Calculations on Rb₂NaAl₂(PO₄)₃ in P2₁/c with HSE06 yield a calculated E_g^dir of 6.65 eV and a calculated E_gap with SO coupling of 6.65 eV.